Computed values

1. NaCa₂Si₃O₈(OH) (No. 2), free carriers (electrons): HSE06 + spin-orbit coupling Seebeck coefficient at 600 K (doping 1e+18 per cm³) -487 μV/K, Seebeck coefficient at 600 K (doping 1e+19 per cm³) -292 μV/K, Seebeck coefficient at 600 K (doping 1e+20 per cm³) -119 μV/K
2. LaYO₃ (No. 11), hole carriers: r²SCAN + spin-orbit coupling Seebeck coefficient at 600 K (doping 1e+18 per cm³) 800 μV/K, Seebeck coefficient at 600 K (doping 1e+19 per cm³) 602 μV/K, Seebeck coefficient at 600 K (doping 1e+20 per cm³) 403 μV/K, Seebeck coefficient at 600 K (doping 1e+21 per cm³) 206 μV/K
3. TaP (No. 109), hole carriers: r²SCAN + spin-orbit coupling (remark: The undoped crystal's own electrons and holes change the coefficient by 10 μV/K or more up to 10²⁰ per cm³ at 300 K, up to 10²⁰ at 600 K and up to 10²¹ at 900 K, and the second set's often at heavier doping and lower temperature too. Those values, of which some even have their sign reversed, hang on the overlap, and on giving electrons and holes the same relaxation time. r2SCAN can close a real gap. HSE06 gives these bands no gap) Seebeck coefficient at 600 K (doping 1e+18 per cm³) -19 μV/K, Seebeck coefficient at 600 K (doping 1e+19 per cm³) -15 μV/K, Seebeck coefficient at 600 K (doping 1e+20 per cm³) 27 μV/K, Seebeck coefficient at 600 K (doping 1e+21 per cm³) 56 μV/K
4. Ag2Sc2HfS6 (P-31m), holes: r²SCAN + spin-orbit coupling (remark: The undoped crystal's own electrons and holes change the coefficient by 10 μV/K or more up to 10¹⁸ per cm³ at 900 K, and the second set's often at heavier doping and lower temperature too. Those values hang on the gap, and on giving electrons and holes the same relaxation time. r2SCAN usually makes a gap too narrow. HSE06 gives these bands a gap of 1.82 eV) Seebeck coefficient at 600 K (doping 1e+18 per cm³) 697 μV/K, Seebeck coefficient at 600 K (doping 1e+19 per cm³) 499 μV/K, Seebeck coefficient at 600 K (doping 1e+20 per cm³) 301 μV/K, Seebeck coefficient at 600 K (doping 1e+21 per cm³) 110 μV/K
5. GeTe (No. 62), hole carriers: r²SCAN + spin-orbit coupling (remark: The undoped crystal's own electrons and holes change the coefficient by 10 μV/K or more up to 10¹⁹ per cm³ at 600 K and up to 10²⁰ at 900 K, and the second set's often at heavier doping and lower temperature too. Those values, of which some even have their sign reversed, hang on the gap, and on giving electrons and holes the same relaxation time. r2SCAN usually makes a gap too narrow. HSE06 gives these bands a gap of 0.48 eV) Seebeck coefficient at 600 K (doping 1e+18 per cm³) 14 μV/K, Seebeck coefficient at 600 K (doping 1e+19 per cm³) 258 μV/K, Seebeck coefficient at 600 K (doping 1e+20 per cm³) 153 μV/K, Seebeck coefficient at 600 K (doping 1e+21 per cm³) 57 μV/K
6. ordered Sb₂Te₁.₅Se₁.₅ (No. 8), free carriers (electrons): HSE06 + spin-orbit coupling Seebeck coefficient at 600 K (doping 1e+18 per cm³) -39 μV/K, Seebeck coefficient at 600 K (doping 1e+19 per cm³) -150 μV/K, Seebeck coefficient at 600 K (doping 1e+20 per cm³) -93 μV/K
7. Na2HPO4 (P21/c), holes: r²SCAN + spin-orbit coupling (remark: The holes are so heavy that they may hop rather than move in bands, which the calculation assumes) Seebeck coefficient at 600 K (doping 1e+18 per cm³) 841 μV/K, Seebeck coefficient at 600 K (doping 1e+19 per cm³) 643 μV/K, Seebeck coefficient at 600 K (doping 1e+20 per cm³) 444 μV/K, Seebeck coefficient at 600 K (doping 1e+21 per cm³) 245 μV/K
8. Zr(PO4)F (C2/c), electrons: HSE06 + spin-orbit coupling Seebeck coefficient at 600 K (doping 1e+18 per cm³) -736 μV/K, Seebeck coefficient at 600 K (doping 1e+19 per cm³) -538 μV/K, Seebeck coefficient at 600 K (doping 1e+20 per cm³) -340 μV/K, Seebeck coefficient at 600 K (doping 1e+21 per cm³) -151 μV/K
9. Al₂Se₂S (No. 44), free carriers (electrons): r²SCAN + spin-orbit coupling Seebeck coefficient at 600 K (doping 1e+18 per cm³) -532 μV/K, Seebeck coefficient at 600 K (doping 1e+19 per cm³) -339 μV/K, Seebeck coefficient at 600 K (doping 1e+20 per cm³) -173 μV/K, Seebeck coefficient at 600 K (doping 1e+21 per cm³) -62 μV/K
10. CdIn2GeAs4 (I-42m), holes: r²SCAN + spin-orbit coupling (remark: The undoped crystal's own electrons and holes change the coefficient by 10 μV/K or more up to 10¹⁸ per cm³ at 300 K, up to 10¹⁹ at 600 K and up to 10¹⁹ at 900 K, and the second set's often at heavier doping and lower temperature too. Those values, of which some even have their sign reversed, hang on the gap, and on giving electrons and holes the same relaxation time. r2SCAN usually makes a gap too narrow. HSE06 gives these bands a gap of 0.44 eV) Seebeck coefficient at 600 K (doping 1e+18 per cm³) -47 μV/K, Seebeck coefficient at 600 K (doping 1e+19 per cm³) 271 μV/K, Seebeck coefficient at 600 K (doping 1e+20 per cm³) 187 μV/K, Seebeck coefficient at 600 K (doping 1e+21 per cm³) 78 μV/K
11. GaTaF₆ (No. 225), free carriers (electrons): HSE06 + spin-orbit coupling (remark: The electrons are so heavy that they may hop rather than move in bands, which the calculation assumes) Seebeck coefficient at 600 K (doping 1e+18 per cm³) -811 μV/K, Seebeck coefficient at 600 K (doping 1e+19 per cm³) -613 μV/K, Seebeck coefficient at 600 K (doping 1e+20 per cm³) -414 μV/K, Seebeck coefficient at 600 K (doping 1e+21 per cm³) -214 μV/K
12. Na2S (Pnma), holes: r²SCAN + spin-orbit coupling Seebeck coefficient at 600 K (doping 1e+18 per cm³) 778 μV/K, Seebeck coefficient at 600 K (doping 1e+19 per cm³) 580 μV/K, Seebeck coefficient at 600 K (doping 1e+20 per cm³) 385 μV/K, Seebeck coefficient at 600 K (doping 1e+21 per cm³) 208 μV/K